Computed values

1. lone Co adatom on an Sb-doped Co(0001) surface (1/4 of top-layer sites substituted): transition-state theory on r²SCAN+rVV10 with RPBE's prefactor (remark: not checked against measurements; the adatom is metastable, as it's lower once it enters or rearranges the surface; the added element's arrangement is assumed) Γ_hop per path in the easiest direction at 25 °C 390000 s⁻¹, Γ_hop per path in the easiest direction at 100 °C 9e+06 s⁻¹, Γ_hop per path in the easiest direction at 250 °C 3.2e+08 s⁻¹, Γ_hop per path in the easiest direction at 400 °C 2.3e+09 s⁻¹